Computed values

| formula | symmetry | functional | result |
|---|---|---|---|
| H14SiC4N2F6 | P-1, #2 | r²SCAN+rVV10 | electrons per atom (filled shells, C 2p) 3.1; band centre from the valence band top (filled shells, C 2p) -2.69 eV; electrons per atom (filled shells, F 2p) 5.7; band centre from the valence band top (filled shells, F 2p) -1.78 eV |
| I5IrTe8 | P-1, #2 | r²SCAN+rVV10 shifted to the HSE06 gap | calculated onset above band gap 0.06 eV; onset of direct absorption at 10 per μm 1.70 eV; direct absorption at 589 nm 35 per μm; efficiency of an ideal solar cell 0.5 μm thick by direct absorption 31.4 % |
| GaInY2 | P4/mmm, #123 | r2SCAN | absorption of a small sphere in water (400 to 700 nm) 14 μm²/μm³; absorption of a small sphere in water (700 to 1350 nm) 5.5 μm²/μm³ |
| Ba2CaSi4B2O14 | I-42m | r²SCAN shifted to the HSE06 gap | onset of direct absorption at 1 per μm 7.31 eV; calculated onset above band gap 0.63 eV; onset of direct absorption at 10 per μm 8.42 eV; direct absorption at 589 nm 0.00 per μm; efficiency of an ideal solar cell 0.5 μm thick by direct absorption 0.0 % |